DFT results

## AmCsCl3 (space group #127)
r²SCAN+rVV10 results
opposite-spin valence band edge below the VBM: 4.74 eV
fully spin-polarised energy range at the bottom of the conduction band: 0.28 eV